We ran DFT-r2SCAN on hexagonal YZrRe3Os [P63mc] and found that its theoretical density is 14.48 g/cc, its cohesion energy is 7.10 eV/atom and its density of states at the Fermi level is 0.78 per eV per atom.

When tetragonal CdNi4O5 [P4/nmm] is calculated with r2SCAN+U, the theoretical density is 7.06 g/cc and the energy relative to competing phases is 68 meV per atom.

We ran DFT-r2SCAN on rhombohedral RaBa23Bi15O60(NO4) [R3m] and found that its theoretical density is 6.61 g/cc, its energy relative to competing phases is 110 meV per atom and its cohesion energy is 4.47 eV/atom.

We ran DFT-r2SCAN on trigonal selenium monosulfide (SeS) [P3221] and found that its theoretical density is 3.25 g/cc, its energy relative to competing phases is 53 meV per atom and its cohesion energy is 2.69 eV/atom. When SeS (phase not stated) is measured, the density is 3.29 g/cm³.

When monoclinic BiVWO7 [P21] is calculated with r2SCAN+rVV10, the theoretical density is 7.50 g/cc, the energy relative to competing phases is 106 meV per atom and the cohesion energy is 5.71 eV/atom.

We ran DFT-r2SCAN on rhombohedral Al5Rh3O12 [R3] and found that its theoretical density is 5.67 g/cc, its energy relative to competing phases is 51 meV per atom and its cohesion energy is 5.78 eV/atom.

When rhombohedral Ra2ZnTeO6 [R-3m] is calculated with DFT-r2SCAN, the theoretical density is 8.34 g/cc, the energy relative to competing phases is -44 meV per atom and the cohesion energy is 4.51 eV/atom.

We ran DFT-r2SCAN on monoclinic LaWO4Cl [P21/c] and found that its theoretical density is 6.20 g/cc, its energy relative to competing phases is -21 meV per atom and its cohesion energy is 6.40 eV/atom.

When Ta8AsS [C2/m] is calculated with DFT-r2SCAN, the theoretical density is 14.67 g/cc, the energy relative to competing phases is 74 meV per atom, the cohesion energy is 7.26 eV/atom and the density of states at the Fermi level is 0.58 per eV per atom.

When ZnAlAsS [Pmn21] is calculated with DFT-r2SCAN, the theoretical density is 3.91 g/cc and the energy relative to competing phases is 1 meV per atom.

When orthorhombic Mg2Rh2Hg [Cmcm] is calculated with DFT (LDA), the theoretical density is 9.84 g/cc and the density of states at the Fermi level is 0.45 per eV per atom.

We ran DFT-r2SCAN on cubic GdLu3O6 [Ia-3] and found that its theoretical density is 9.01 g/cc, its energy relative to competing phases is 10 meV per atom and its cohesion energy is 7.22 eV/atom.

We ran DFT-r2SCAN on cubic diboron trioxide (B2O3) [I-43d] and found that its theoretical density is 1.22 g/cc, its energy relative to competing phases is 54 meV per atom and its cohesion energy is 6.67 eV/atom. In experiments on B2O3 (amorphous), the density is 1.8 g/cm³ (ambient conditions). In experiments on B2O3 (phase not stated), the cohesive energy is 748.81 kcal/mol (single crystal, 0 K).

We ran r2SCAN+rVV10 on tetragonal Cd7Sb2Te4 [P42/nmc] and found that its theoretical density is 5.98 g/cc, its energy relative to competing phases is 16 meV per atom and its cohesion energy is 2.24 eV/atom.

We ran DFT-r2SCAN on tetragonal Hf2Ge2PS [P4/nmm] and found that its theoretical density is 8.99 g/cc, its energy relative to competing phases is 77 meV per atom, its cohesion energy is 5.46 eV/atom and its density of states at the Fermi level is 0.13 per eV per atom.

We ran DFT-r2SCAN on Ba2(SO4)2·H2O [P21/m] and found that its theoretical density is 3.91 g/cc, its energy relative to competing phases is 44 meV per atom and its cohesion energy is 4.78 eV/atom.

When tetragonal LiBeSb [P4/nmm] is calculated with DFT-r2SCAN, the theoretical density is 4.21 g/cc, the energy relative to competing phases is 58 meV per atom and the cohesion energy is 2.93 eV/atom.

We ran DFT-r2SCAN on monoclinic La3Y2Hf5N10 [C2/m] and found that its theoretical density is 9.81 g/cc, its energy relative to competing phases is 20 meV per atom, its cohesion energy is 6.83 eV/atom and its density of states at the Fermi level is 0.24 per eV per atom.

When trigonal Ca5LaGe3 [P3m1] is calculated with DFT-PBEsol, the theoretical density is 3.41 g/cc and the density of states at the Fermi level is 0.54 per eV per atom.

We ran DFT-r2SCAN on cubic Ru2TaIn [Fm-3m] and found that its theoretical density is 13.05 g/cc, its energy relative to competing phases is -80 meV per atom, its cohesion energy is 6.15 eV/atom and its density of states at the Fermi level is 0.04 per eV per atom.

When Ce7Y2Pt2Pa2O24 [Immm] is calculated with DFT-r2SCAN, the theoretical density is 8.11 g/cc, the energy relative to competing phases is 35 meV per atom and the cohesion energy is 6.90 eV/atom.

When Ti3Si2N6 [R-3m] is calculated with DFT-r2SCAN, the theoretical density is 4.26 g/cc, the energy relative to competing phases is 73 meV per atom, the cohesion energy is 6.28 eV/atom and the density of states at the Fermi level is 0.21 per eV per atom.

We ran DFT-r2SCAN on monoclinic Li2Ba2SrCaSi2N6 [Cc] and found that its theoretical density is 4.22 g/cc, its energy relative to competing phases is 44 meV per atom and its cohesion energy is 4.59 eV/atom.

We ran DFT-PBEsol on Ti3Al7 [C2/m] and found that its theoretical density is 3.56 g/cc, its energy relative to competing phases is 27 meV per atom and its density of states at the Fermi level is 0.49 per eV per atom.